DFT results

| Crystal | Case | Theory | Remark | Result |
|---|---|---|---|---|
| a-HfO₂ (6.7 OH/nm²) | reaction O-[C3H9Si]* + Y(MeCp)3 → O-Y(MeCp)2* + [C3H9Si]MeCp (Y(MeCp)3 = tris(methylcyclopentadienyl)yttrium) at a full inhibitor layer of (dimethylamino)trimethylsilane (bound by SiMe3(NMe2) + H* → SiC3H9* + C2H7N; 2.5 per nm²), less one molecule per cell,, 1.19 nm² supercell, gas pressure 10 Pa | transition-state theory on r2SCAN+rVV10 | not checked against measurements; a higher saddle may lie on the way; a spectator ligand has slipped on or left its metal; one patch of a glass that a learned potential made; with estimated vibrations | log₁₀ of the net reaction rate per surface site (s⁻¹) at 150 °C, side reactions ignored -33.6; log₁₀ of the net reaction rate per surface site (s⁻¹) at 250 °C, side reactions ignored -27.8; log₁₀ of the net reaction rate per surface site (s⁻¹) at 350 °C, side reactions ignored -23.9 |
| clean (110) facet of W | reaction MoOF4 → MoF4* + O* at a full inhibitor layer of aniline (bound by aniline → C6H6N* + ½ H2; 2.7 per nm²), less one molecule per cell,, 1.48 nm² supercell, gas pressure 10 Pa | transition-state theory on rev-vdW-DF2//r2SCAN+rVV10 | not checked against measurements; from a constrained structure, not a true saddle; the product can fall back, so it assumes a further step that takes 1 s; with estimated vibrations | log₁₀ of the net reaction rate per surface site (s⁻¹) at 250 °C, side reactions ignored 3.2; log₁₀ of the net reaction rate per surface site (s⁻¹) at 400 °C, side reactions ignored 2.7; log₁₀ of the net reaction rate per surface site (s⁻¹) at 550 °C, side reactions ignored 2.4 |
| a-SiO₂ (4.1 OH/nm²) | reaction O-H* + Ru(EtCp)2 → O-Ru(EtCp)* + EtCpH (Ru(EtCp)2 = bis(ethylcyclopentadienyl)ruthenium) at a full inhibitor layer of (tert-butyl)(dimethylamino)dimethylsilane (bound by SiMe2(tBu)(NMe2) + H* → SiC6H15* + C2H7N; 2.1 per nm²), 1.45 nm² supercell, gas pressure 10 Pa | transition-state theory on rev-vdW-DF2//r2SCAN+rVV10 | not checked against measurements; an unconfirmed saddle; one patch of a glass that a learned potential made; the separated products may be too high; the slab has a lower form; with estimated vibrations | log₁₀ of the net reaction rate per surface site (s⁻¹) at 150 °C, side reactions ignored -24.4; log₁₀ of the net reaction rate per surface site (s⁻¹) at 250 °C, side reactions ignored -20.3; log₁₀ of the net reaction rate per surface site (s⁻¹) at 350 °C, side reactions ignored -17.6 |
| clean (0001) facet of Ru | reaction Al(iBu)3 → Al(iBu)2* + iBu* (Al(iBu)3 = triisobutylaluminium) at a full inhibitor layer of butanethiol (bound by BuSH → C4H9S* + ½ H2; 5.7 per nm²), less one molecule per cell,, 1.57 nm² supercell, gas pressure 10 Pa | transition-state theory on optB88-vdW//r2SCAN+rVV10 | not checked against measurements; from a constrained structure, not a true saddle; the final products' energy is unknown; with estimated vibrations | log₁₀ of the net reaction rate per surface site (s⁻¹) at 150 °C, side reactions ignored -41.4; log₁₀ of the net reaction rate per surface site (s⁻¹) at 250 °C, side reactions ignored -34.0; log₁₀ of the net reaction rate per surface site (s⁻¹) at 350 °C, side reactions ignored -28.9 |
| clean (111) facet of Cu | reaction HfCl4 → HfCl3* + Cl* at a full inhibitor layer of 1-hexene (bound by BuCHCH2 → C6H11* + ½ H2; 2.7 per nm²), 1.48 nm² supercell, gas pressure 10 Pa | transition-state theory on optB88-vdW//r2SCAN+rVV10 | not checked against measurements; the inhibitors move aside, over an unknown barrier; the product can fall back, so it assumes a further step that takes 1 s; the top may be a constrained point on the way into the layer; with estimated vibrations | log₁₀ of the net reaction rate per surface site (s⁻¹) at 150 °C, side reactions ignored -3.9; log₁₀ of the net reaction rate per surface site (s⁻¹) at 250 °C, side reactions ignored -5.5; log₁₀ of the net reaction rate per surface site (s⁻¹) at 350 °C, side reactions ignored -6.5 |
| bare TiN(100) surface | reaction Ru(acac)2(CO)2 → C12H13O6Ru* + H* (by C-H scission, with the H going to the surface's N; Ru(acac)2(CO)2 = bis(acetylacetonato)dicarbonylruthenium), 1.78 nm² supercell, gas pressure 10 Pa | transition-state theory on r2SCAN+rVV10 | this method missed its lab check on sticking probabilities; the adsorbed molecule has a nearly broken bond; the product can fall back, so it assumes a further step that takes 1 s | log₁₀ of the net reaction rate per surface site (s⁻¹) at 150 °C, side reactions ignored -10.6; log₁₀ of the net reaction rate per surface site (s⁻¹) at 250 °C, side reactions ignored -9.1; log₁₀ of the net reaction rate per surface site (s⁻¹) at 350 °C, side reactions ignored -8.1; log₁₀ of the net reaction rate per surface site (s⁻¹) at 450 °C, side reactions ignored -7.3 |